Crystal, Symmetry, Theory, Reflectance (λ = 450 nm) [%], Reflectance (λ = 550 nm) [%], Reflectance (λ = 633 nm) [%], Reflectance (λ = 650 nm) [%]
orthorhombic Ag₂AuZn₄, No. 65, r²SCAN, 65, 72, 80, 80
hexagonal CaAlSi, No. 194, r²SCAN, 44, 41, 44, 44
orthorhombic ScHf₂NiCu₂Al₃, No. 38, r²SCAN, 52, 51, 53, 53
orthorhombic Mg₂Pd₂In, No. 71, r²SCAN, 46, 54, 62, 65
Sc6MgAl, P4/mmm, r²SCAN, 41, 51, 59, 59
tetragonal Rh₂InSi₂, No. 139, r²SCAN, 47, 41, 42, 42
orthorhombic YSe₂S, No. 63, r2SCAN+rVV10, 51, 69, 69, 70
hexagonal TiCoB, No. 189, r²SCAN, 56, 54, 52, 52
Sn2SbSe, P4mm, r2SCAN+rVV10, 65, 67, 70, 70
orthorhombic Ba₂GaN, No. 62, r2SCAN+rVV10, 31, 30, 28, 27
hexagonal Mg₁₅Cu, No. 187, r²SCAN, 90, 91, 91, 91
La2ZnAl, Pmm2, r²SCAN, 62, 61, 62, 63
YAsS, I4/mmm, r²SCAN, 26, 41, 58, 60
Ti5Ru4Pd, P4/mmm, r²SCAN, 59, 55, 55, 55
CuAu2Zn8, C2/m, r²SCAN, 64, 66, 76, 78
tetragonal Zr₃Pt₁₂Al, No. 123, r²SCAN, 60, 55, 61, 61